Simulation summary

LAK on r²SCAN geometries run on amorphous In-Ga-Zn oxide (In:Ga:Zn = 2:2:1), O atom (bonded to 1 In and 2 Ga at 1.83 to 2.16 Å), defect-free, quenched sample 6 (remark: such values missed their lab check; a learned potential made the glass) finished: quadrupole coupling C_Q of ¹⁷O = 3.53 MHz